DFT results

According to DFT (r2SCAN), substitutional S on the O site (4-fold site) in M-type GdTaO4 (C2/c, #15) (on 1 of 16 sublattice sites) has a calculated maximum gap around the Fermi energy of 3.760 eV and a calculated energy gap between occupied and unoccupied states of 3.760 eV.
According to optB86b-vdW, bct Sn (I4/mmm) has an electronic density of states near the Fermi level (within about 0.2 eV) of 0.528 states/eV per atom and a mean Fermi velocity ⟨vF⟩ of 15.20 10⁵ m/s.
According to r2SCAN+rVV10, Au2 La2 Ni1 (C2/m, #12) has a mean atomic volume of 23.8 Å³/atom.
According to DFT (PBEsol), the Al2 B1 P3(100) surface (Imm2, #44) (5.4 Å thick layer) has a calculated direct band gap of 0.374 eV.
At the HSE06+D3(BJ) level, a neutral Te-on-Sn antisite in Hf1 Se2 Sn1 Te2 (P-3m1, #164) (24-atom simulation cell) shows an electronic density of states near the Fermi level (within about 0.4 eV) of 0.109 states/eV per atom.
At the DFT (r2SCAN) level, RuNiSi (Pnma) shows a mean atomic volume of 11.8 Å³/atom.
According to hybrid DFT (HSE06), the Al3 Co2 Ti1(110) surface (P4/mmm, #123) (9.9 Å thick layer) has an electronic density of states near the Fermi level (within about 0.2 eV) of 0.483 states/eV per atom.
At the DFT (r2SCAN) level, the (11-20) surface of Fe3Co2Ni (P3m1) (6.1 Å film) (remark: not the ground state) shows an electronic density of states near the Fermi level (within about 0.2 eV) of 0.702 states/eV per atom, a spin polarization around the Fermi energy of -60.85 % and a largest single-site spin moment (m_max) of 3.223 Bohr magnetons.
According to HISS+SOC, the I2 Pb3 S2(110) surface (C2/m, #12) (12.3 Å thick layer) has a calculated Eg of 2.25 eV.
At the DFT (r2SCAN) level, the (100) surface of Fr2TaOCl5 (I4mm) (14.2 Å film) shows a conduction band minimum below the vacuum level of 3.92 eV.
At the rev-vdW-DF2 level, Cu6ZnCdSn4O12 (I4mm) shows a heat of formation of -0.91 eV per atom.
According to DFT (PBEsol), the (110) surface of CoCu3Al4 (P4/mmm) (8.2 Å film) has a surface formation energy of 1.43 J/m^2.
At the hybrid DFT (HSE06) level, Cu2 Pd1 Pt3 Rh3 Ti3 (P-1, #2) shows a mean atomic volume of 14.0 Å³/atom.
According to PBE0, substitutional Cr on the Ti site in 1T-TiS2 (on 1 of 9 sublattice sites) (remark: doubtful: the moment doesn't fit the electron count, so bands are partly filled on this k-mesh) has a calculated maximum gap around the Fermi energy of 0.758 eV, a calculated energy gap between occupied and unoccupied states of 0.000 eV, a total spin magnetic moment of the cell of 2.75 Bohr magnetons and a largest single-site spin moment (m_max) of 2.923 Bohr magnetons. In the lab, undoped TiS2 (C6, P-3m1) shows an optical gap of 0.7 eV (298 K, Ti1+xS2, x near 0).
According to hybrid DFT (HSE06), substitutional Sc on the Zr site in In1 Mn4 Zr1 (F-43m, #216) (on 1 of 4 sublattice sites) has an electronic density of states near the Fermi level (within about 0.4 eV) of 0.408 states/eV per atom, a spin polarization around the Fermi energy of -36.34 %, a total spin magnetic moment of the cell of 60.1 Bohr magnetons and a largest single-site spin moment (m_max) of 4.179 Bohr magnetons.
At the DFT (LDA) level, a neutral Ni vacancy (site 2 of 3) in Ca2Ni3P4 (P-4m2) (36-atom cell) shows an electronic density of states near the Fermi level (within about 0.4 eV) of 0.491 states/eV per atom.
At the hybrid DFT (HSE06) level, Ni8 Ru1 (I4/mmm, #139) shows a calculated Eg of 0.00 eV.
At the mBEEF level, substitutional W on the In site in chalcopyrite CuInTe2 (x_W = 10%) shows a total spin magnetic moment of the cell of 1 Bohr magnetons and a largest single-site spin moment (m_max) of 0.752 Bohr magnetons.
According to DFT (r2SCAN), a neutral Pt-on-Cu antisite (site 2 of 3) in Cu6 Pt1 (R-3m, #166) (Cu-rich limit, 28-atom supercell) has a formation energy E_f of 0.39 eV.
According to DFT (PBEsol), Zn substituting for Ga in Ti2MoGa2 (P4/mbm) (1 in 12) has a substitution energy E_sub of 1.12 eV.
At the rVV10 level, substitutional Li on the Nb site in 1T-NbS2 (on 1 of 9 sublattice sites) shows a substitution energy E_sub of 0.97 eV.
At the MGGAC level, Nb substituting for Sn in Ta2SnO6 (C2/c) (1 in 4) shows a total spin magnetic moment of the cell of 2.994 Bohr magnetons and a largest single-site spin moment (m_max) of 1.918 Bohr magnetons.
At the DFT (PBEsol) level, a neutral Ca-on-Pd antisite (4-fold site) in Ca2 Pd3 Pt1 Si4 (P-4m2, #115) (40-atom supercell, elemental reference states) shows a formation energy E_f of 1.83 eV.
At the DFT (r2SCAN) level, the (10-10) surface of Nb6CN2 (P-31m) (9.2 Å film) shows a surface formation energy of 2.78 J/m^2.
According to hybrid DFT (HSE06), Cr8 Mo1 (I4/mmm, #139) has a calculated Eg of 0.00 eV.
At the r2SCAN+rVV10 level, Hf substituting for Ta in TaVPd6 (P4/mmm) (1 in 4) (remark: doubtful: the average over energy may be far from the value at the Fermi level itself, and can even change the other way) shows a spin polarization around the Fermi energy of 69.86 %.
According to SevenNet-l3i5 (machine-learned potential), Fe2Co3Sb4 (Cm) has a B0 of 82 GPa.
At the hybrid DFT (HSE06) level, RuRh3 (Pm-3m) shows a calculated Eg of 0.00 eV.
At the BEEF-vdW level, As4 Se3 (R-3m, #166) shows a calculated energy gap between occupied and unoccupied states of 0.000 eV.
At the DFT (PBEsol) level, V3S4 (C2/m) shows a net spin moment of 0.26 Bohr magnetons per atom.
According to MS0, substitutional Hg on the Zn site in As3 N1 Sn2 Zn2 (C2, #5) (on 1 of 8 sublattice sites) has a calculated energy gap between occupied and unoccupied states of 0.045 eV.
At the DFT (PBEsol) level, a neutral Si-on-Mg antisite in La1 Mg2 Si2 (P4/mmm, #123) (40-atom supercell, elemental reference states) shows a formation energy E_f of 0.85 eV.